DFT results

Calculations on oxygen vacancy (V_O) in the vicinity of the Al$_2$O$_3$/Al$_{0.25}$Ga$_{0.75}$N(0001) interface (amorphous Al$_2$O$_3$ on Al$_{0.25}$Ga$_{0.75}$N(0001) (Ga face), interface no. 1, 4.8 Å from the interface into the Al$_2$O$_3$, site with 3 Al nearest neighbours) with TASK (remark: one site in one model; shallow levels aren't counted; a nearby site is lower; a lower state of another sort isn't counted; a lower structure may be missing) yield a stable charge with the Fermi level at the VBM of Al0.25Ga0.75N of 2 e and a stable charge with the Fermi level at the CBM of Al0.25Ga0.75N of 0.00 e.